First-principles data

As measured, FeI2 (P-3m1) has a = 4.04, c = 6.74 Å (CdI2 type).
Q: What does rev-vdW-DF2 give for CdI2-type FeI2?
A: The unit cell dimension a is 3.961 Å and the lattice parameter c is 6.716 Å.

Task: estimate the DFT (PBEsol) result for Rh3AgCu4 in P3m1.
Answer: unit cell dimension a 2.654 Å and lattice parameter c 17.06 Å

Measurements on MoN (P-6m2) find a = 2.86, c = 2.804 Å (WC type). Measurements on MoN (phase not stated) find a density of 9180 kg/m³.
Task: estimate the DFT (PBEsol) result for WC-type MoN in P-6m2.
Answer: unit cell dimension a 2.842 Å, lattice parameter c 2.823 Å, calculated density 9.243 g cm⁻³, mean NN distance 2.165 Å and smallest interatomic separation 2.165 Å

Task: estimate the DFT (PBEsol) result for Cu_Zn in rhombohedral MgZnSn2O6 in R3 (substituted fraction x = 1/4).
Answer: unit cell dimension a 5.287 Å, lattice parameter c 14.09 Å, ⟨dNN⟩ (dopant site, 3-fold coordination) 2.056 Å and volume change per atom -0.147 %

Task: estimate the DFT (PBE) result for TlBiSSe in C2/m.
Answer: unit cell dimension a 15.26 Å, length of lattice vector b 4.229 Å, lattice parameter c 7.308 Å, calculated density 7.476 g cm⁻³, mean NN distance 2.982 Å and interaxial angle β in the conventional cell 98.96 degrees

When WSi2 (I4/mmm) is measured, a = 3.21, c = 7.829 Å (tetragonal) and the density is 9.75 g/cm³ (MoSi2 type (C11b), X-ray density).
Task: estimate the DFT (PBEsol) result for tetragonal WSi2 in I4/mmm.
Answer: unit cell dimension a 3.201 Å, lattice parameter c 7.815 Å, calculated density 9.953 g cm⁻³, mean NN distance 2.595 Å and smallest interatomic separation 2.589 Å

Q: What does DFT (PBEsol) give for F substituting for O (next to 1 W) in WO3 in P-421m (8.33% F)?
A: The unit cell dimension a is 7.565 Å, the lattice parameter c is 3.885 Å, the mean separation between the doped site and its nearest neighbour (NN) is 1.927 Å and the volume change per atom is -0.015 %.

Task: estimate the DFT (PBEsol) result for Bi_Pb (site 1 of 3) in trigonal PbGe in P3m1 (substituted fraction x = 1/12).
Answer: unit cell dimension a 3.894 Å, lattice parameter c 11.96 Å, ⟨dNN⟩ (dopant site, 13-fold coordination) 3.557 Å and volume change per atom -0.263 %

Task: estimate the DFT (PBE) result for Nb substituting for Ta (site 2 of 2) in KLiTa2O6 in R3 (1 in 8).
Answer: unit cell dimension a 5.634 Å, lattice parameter c 14.10 Å, ⟨dNN⟩ (dopant site, 6-fold coordination) 2.008 Å and volume change per atom 0.067 %

Q: What does r²SCAN+D3(BJ) give for trigonal InGa3S4 in P3m1?
A: The unit cell dimension a is 3.642 Å and the lattice parameter c is 15.77 Å.

Q: What does r2SCAN meta-GGA give for monoclinic HfTi3Si8 in C2?
A: The unit cell dimension a is 3.562 Å, the length of lattice vector b is 13.84 Å and the lattice parameter c is 7.166 Å.

Q: What does DFT (PBE) give for Zr_Y (site 2 of 2) in monoclinic Y2TaNbO8 in C2 (substituted fraction x = 1/4)?
A: The unit cell dimension a is 6.948 Å, the length of lattice vector b is 10.95 Å, the lattice parameter c is 5.083 Å, the ⟨dNN⟩ (dopant site, 8-fold coordination) is 2.259 Å and the volume change per atom is -2.740 %.

Q: What does DFT (PBE) give for zincblende GaBi?
A: The unit cell dimension a is 6.452 Å, the calculated density is 6.891 g cm⁻³, the mean NN distance is 2.794 Å and the smallest interatomic separation is 2.794 Å.

Task: estimate the DFT (PBEsol) result for As_P in filled skutterudite LaOs4P12 (substituted fraction x = 1/24).
Answer: unit cell dimension a 8.092 Å, ⟨dNN⟩ (dopant site, 4-fold coordination) 2.411 Å and volume change per atom 0.752 %

Task: estimate the PBE+D3(BJ) result for trigonal WMoSe3S in P3m1.
Answer: unit cell dimension a 3.246 Å, lattice parameter c 12.59 Å, calculated density 7.935 g cm⁻³, mean NN distance 2.490 Å and mean bond length at the S site for 3-fold coordination 2.413 Å

Q: What does DFT (PBEsol) give for orthorhombic Hf3TiO8 in Fmm2?
A: The unit cell dimension a is 7.069 Å, the length of lattice vector b is 7.070 Å, the lattice parameter c is 10.32 Å, the calculated density is 9.156 g cm⁻³, the mean NN distance is 1.974 Å and the mean bond length at the Ti site for 4-fold coordination is 1.853 Å.